DFT results

MoCo4Ga3 (P4/mmm, #123) by PET-OMat-S (machine-learned potential) => shear modulus (VRH average) 84.40 GPa, aggregate Young's modulus Y (VRH) 220.6 GPa, single-crystal elastic constant C11 291.2 GPa, single-crystal elastic constant C12 119.1 GPa, single-crystal elastic constant C13 164.8 GPa, single-crystal elastic constant C33 232.0 GPa